Calculated properties

| Compound | Case | Method | Remark | Average bond length of 5-fold coordinated surface O [angstrom] | Average net atomic charge (Bader) of surface oxygen with 5 cation neighbors [e] |
|---|---|---|---|---|---|
| 8-cation-layer free-standing (100) slab of NaCl-type MgO (Fm-3m) | clean slab with optimized in-plane lattice vectors, areas as cleaved | r2SCAN+rVV10 | not checked against measurements | 2.08 | -1.67 |